{"compound": "In3Al3PAs5", "space_group": "P3m1, #156", "method": "DFT (r2SCAN)", "m_h* (harmonic average over directions) [m_e]": 0.215}
{"compound": "CuAgBr2", "space_group": "R3m, #160", "method": "DFT (PBEsol)", "calculated band gap [eV]": 0.33}
{"compound": "K2NaWF6", "space_group": "Fm-3m, #225", "method": "DFT (PBE)", "heat of formation [eV atom⁻¹]": -2.35}
{"compound": "LuYO3", "space_group": "P3m1, #156", "method": "DFT (PBEsol)", "lowest zone-center optical phonon frequency (negative if imaginary) [1/cm]": 122.8, "⟨ε_∞⟩": 4.441, "long-wavelength index of refraction (isotropic average)": 2.107, "double refraction (n_e − n_o)": -0.036}
{"compound": "PtNiAl2", "space_group": "Pmn21, #31", "system": "biaxial ε_∥ = +1.5%, (100) plane", "method": "DFT (PBE)", "lattice parameter a [Å]": 4.087, "b [Å]": 5.297, "lattice parameter c [Å]": 5.283, "density [g/cm^3]": 8.937, "average distance from each atom to its closest neighbor [Å]": 2.514, "shortest Pt–neighbor distance in the first coordination shell [Å]": 2.547}
{"compound": "ZrSi3C4", "space_group": "P3m1", "method": "DFT (PBEsol)", "m_h* (harmonic average over directions) [m_e]": 2.075}
{"compound": "PbSnSTe", "space_group": "C2/m", "method": "DFT (LDA)", "V/N [Å³ per atom]": 27.3}
{"compound": "LiLaVAs2", "space_group": "Pmmm", "system": "+1.2% biaxial strain in the (100) plane", "method": "DFT (PBEsol)", "remark": "doubtful", "ΔE vs. the undeformed cell [meV/atom]": 1.882}
{"compound": "Mn2GaAl2Ge", "space_group": "P4mm, #99", "method": "DFT (PBEsol)", "net magnetic moment μ [μB per atom]": 0.64}
{"compound": "WMo6", "space_group": "R-3, #148", "system": "biaxial ε_∥ = -2%, (0001) plane", "method": "DFT (PBEsol)", "V/N [Å³ per atom]": 15.1}
{"compound": "SnSiO4", "space_group": "C2, #5", "method": "DFT (PBEsol)", "remark": "doubtful", "m_h* (harmonic average over directions) [m_e]": 2.188}
{"compound": "In3AlP2As2", "space_group": "R3m", "method": "PET-OMAD-S (machine-learned potential)", "heat of formation [eV atom⁻¹]": -0.26}